Task: estimate the r2SCAN result for FePdGa2 intermetallic [P4/mmm, tetragonal].
Answer: atomic volume 13.4 Å³/atom

Q: What does r2SCAN give for Ra2AmSbO6 [R-3m, rhombohedral]?
A: The formation energy is -2.68 eV atom⁻¹.

Q: What does r2SCAN give for ZrTi2B6 (zirconium titanium boride) [P6/mmm, hexagonal]?
A: The bulk modulus is 252 GPa.

Q: What does r2SCAN give for Fe7CoN2 [Fm-3m]?
A: The 3d orbital population per Fe atom (occupied states) is 6.6, the barycentre of the filled part of the Fe 3d band referenced to the Fermi energy is -3.11 eV, the 3d orbital population per Co atom (occupied states) is 7.7, the barycentre of the filled part of the Co 3d band referenced to the Fermi energy is -2.76 eV, the 2p orbital population per N atom (occupied states) is 4.4 and the barycentre of the filled part of the N 2p band referenced to the Fermi energy is -6.98 eV.

Task: estimate the r²SCAN+rVV10 result for the 57Fe Mössbauer spectrum of C41H35FeNP2 [P1, triclinic].
Answer: isomeric shift of Fe referred to alpha iron 0.08 mm/s, quadrupole splitting ΔEQ of Fe 1.29 mm/s, main component Vzz of the EFG tensor at Fe 7.43 ×10²¹ V/m² and iron electric field gradient (EFG) asymmetry parameter 0.53

Task: estimate the r2SCAN result for dehydrated natrolite (Na2Al2Si3O10) [C2, monoclinic].
Answer: 3p orbital population per Al atom (occupied states) 0.7, occupied Al 3p band center relative to the valence band maximum -3.52 eV, 3p orbital population per Si atom (occupied states) 0.9, occupied Si 3p band center relative to the valence band maximum -4.21 eV, 2p orbital population per O atom (occupied states) 5.2 and occupied O 2p band center relative to the valence band maximum -2.46 eV

Task: estimate the HSE06 result for Gd4OsCl4 [C2/c].
Answer: theoretical smallest direct band-gap energy Eg,dir 1.11 eV and theoretical band gap including spin-orbit coupling 1.02 eV

Q: What does r²SCAN+U give for ZnFe2V3O11 (zinc iron vanadium oxide) [P-1, triclinic]?
A: The elastic stiffness constant C45 is 0.1 GPa, the elastic stiffness constant C46 is -2.9 GPa and the elastic stiffness constant C56 is 1.2 GPa.

Task: estimate the r²SCAN+rVV10 result for Cs4TlI5 (cesium thallium iodide) [I4, tetragonal].
Answer: occupied I 5p band center relative to the valence band maximum -0.78 eV

Q: What does r2SCAN give for Ag2Pd3Se6 (silver palladium selenide) [C2/m, monoclinic]?
A: The reflectivity at 450 nm is 59 %, the reflectivity at 550 nm is 63 %, the reflectivity at 633 nm is 64 % and the reflectivity at 650 nm is 64 %.

Q: What does r2SCAN give for TiV2AuN (titanium vanadium gold nitride) [P4/mmm, tetragonal]?
A: The Fermi-level density of states is 0.37 per eV per atom.

Task: estimate the r2SCAN result for SrLaSn2 [P4/mmm].
Answer: 5d orbital population per La atom (occupied states) 2.1, barycentre of the filled part of the La 5d band referenced to the Fermi energy -2.17 eV, 4f orbital population per La atom (occupied states) 0.2, barycentre of the filled part of the La 4f band referenced to the Fermi energy -1.18 eV, 5s orbital population per Sn atom (occupied states) 1.6 and barycentre of the filled part of the Sn 5s band referenced to the Fermi energy -7.10 eV

Q: What does r2SCAN give for Tl2SrCu2F7 [I4/mmm]?
A: The abs(m_spin) on Cu (SOC) is 0.42 μ_B and the net spin magnetic moment including spin–orbit interaction is 0.99 μB per formula unit.

Task: estimate the r2SCAN result for YPd4Au3 intermetallic [Pmma, orthorhombic].
Answer: unscreened free-carrier plasma energy ħω_p 4.41 eV, minimum unscreened plasma energy over polarizations 3.12 eV, negative of the ratio of the real to the imaginary part of the permittivity at 633 nm 0.23, solar absorptance αs (opaque) 40 %, fraction of daylight transmitted by a 10-nm-thick film 27 % and hyperbolic spectral bandwidth Δ(ħω) 0.00 eV

Q: What does r²SCAN+rVV10 give for CaGa2Te4 (calcium gallium telluride) [I422, tetragonal]?
A: The shear elastic modulus is 17.0 GPa, the tensile modulus is 43.3 GPa, the Poisson ratio (ν) is 0.27, the density is 5.30 g cm⁻³, the bulk modulus B is 31.0 GPa and the AU is 1.8.

Q: What does r2SCAN give for La8IrIn2 intermetallic [C2/m, monoclinic]?
A: The interband contribution to ε2 at 3 eV is 11 and the interband contribution to ε2 at 5 eV is 5.8.

Q: What does r²SCAN+rVV10 shifted to the HSE06 gap give for Cs3Sc2As3 [P21/m]?
A: The n (λ = 589 nm, E at 41° to a) is 2.91, the n at 589 nm along the indicatrix axis 20° from the crystallographic c axis is 3.00 and the refractive index for 589 nm light polarised parallel to the b-axis is 3.34.

Task: estimate the r2SCAN result for Sc2ZrPd3 intermetallic [Cmmm, orthorhombic].
Answer: perceptual lightness L* 73, CIE 1976 a* coordinate 11, b* coordinate in CIELAB colour space 30 and CIELAB chroma C* 31

Q: What does r2SCAN give for Sr2Rh2Si (strontium rhodium silicide) [C2/c, monoclinic]?
A: The mean imaginary dielectric constant ε₂ due to interband transitions at wavelengths of 800 to 2500 nm is 23.

Task: estimate the HSE06 result for YBiSe3 [R3m].
Answer: theoretical bandgap 1.57 eV

Q: What does r2SCAN give for Sc2ZrAlO (scandium zirconium aluminum oxide) [P4/mmm, tetragonal]?
A: The interband contribution to ε2 at 3 eV is 12 and the interband contribution to ε2 at 5 eV is 5.5.

Q: What does r2SCAN give for CuMoO4-III [P-1]?
A: The elastic stiffness constant C24 is -15.7 GPa, the elastic stiffness constant C25 is -19.7 GPa, the elastic stiffness constant C26 is -56.0 GPa, the elastic stiffness constant C34 is -26.0 GPa, the elastic stiffness constant C35 is -53.2 GPa and the elastic stiffness constant C36 is -8.8 GPa.

Q: What does r2SCAN give for the 119Sn Mössbauer spectrum of TaNi6Sn intermetallic [P4/mmm, tetragonal]?
A: The tin isomer shift referenced to SnO2 or CaSnO3 is 1.34 mm/s, the quadrupole splitting ΔEQ of Sn is -0.14 mm/s, the main component Vzz of the EFG tensor at Sn is 1.64 ×10²¹ V/m² and the tin electric field gradient (EFG) asymmetry parameter is 0.00.

Q: What does r2SCAN give for Bi3CuO6 (bismuth copper oxide) [P2/m, monoclinic]?
A: The atomic volume is 14.6 Å³/atom.

Q: What does r2SCAN give for CaNiSn intermetallic [C2/m, monoclinic]?
A: The density of states at the Fermi level with spin-orbit coupling is 0.55 per eV per atom.

Q: What does r²SCAN+rVV10 give for CsKCuCl4 (cesium potassium copper chloride) [P2_1/m, monoclinic]?
A: The electron effective mass mn* (density of states) is 20 mₑ, the effective conduction band density of states (300 K) is 2.2e+21 per cm³, the ΔE to next CB (same spin) is 0.00 eV, the hole mass is 2.7 mₑ, the effective hole mass for density of states calculations is 5.0 mₑ and the valence band effective density of states Nv at 300 K is 2.8e+20 per cm³.

Task: estimate the r2SCAN result for LaPdGeSi2 [I4mm, tetragonal].
Answer: perceptual lightness L* 79, CIE 1976 a* coordinate 1, b* coordinate in CIELAB colour space 1 and CIELAB chroma C* 1

Q: What does HSE06 give for Na2AgPdBr6 [P1]?
A: The magnitude of the largest Pd magnetic moment within atomic spheres is 0.60 μ_B and the magnitude of the largest Br magnetic moment within atomic spheres is 0.10 μ_B.

Task: estimate the r²SCAN+rVV10 result for KLi2AsBr6 [R-3].
Answer: main component Vzz of the EFG tensor at Br 26.8 ×10²¹ V/m², bromine electric field gradient (EFG) asymmetry parameter 0.07, Br quadrupolar coupling magnitude 200 MHz and highest-frequency Br NQR line 100 MHz

Task: estimate the r2SCAN result for MoCrNiIr intermetallic [Pmmm, orthorhombic].
Answer: unscreened free-carrier plasma energy ħω_p 5.34 eV, minimum unscreened plasma energy over polarizations 4.87 eV, solar absorptance αs (opaque) 34 %, fraction of daylight transmitted by a 10-nm-thick film 8 %, hyperbolic spectral bandwidth Δ(ħω) 0.00 eV and mean imaginary dielectric constant ε₂ due to interband transitions at wavelengths of 800 to 2500 nm 48

Task: estimate the r2SCAN result for Ni5Pt4Au intermetallic [P4/mmm, tetragonal].
Answer: reflectivity at 450 nm 62 %, reflectivity at 550 nm 67 %, reflectivity at 633 nm 71 % and reflectivity at 650 nm 72 %

Q: What does r2SCAN give for NiPd4Ag intermetallic [P4/mmm, tetragonal]?
A: The distance between the nearest nickel and palladium atoms is 2.57 Å, the shortest Ag–Ag distance is 2.77 Å and the shortest Pd–Pd distance is 2.77 Å.